DFT results

r²SCAN predicts that lithium incorporated on the palladium sublattice (LiPd) in tetragonal Y₃Pd₂Zn (#123) (1 in every 8 substituted) has an electronic density of states near the Fermi level (within about 0.4 eV) of 0.640 states/eV per atom.